Simulation summary

GGA-PBE run on CdScGaC2 (space group P-4m2) (remark: without LO-TO splitting) finished: highest zone-center phonon frequency = 432 cm-1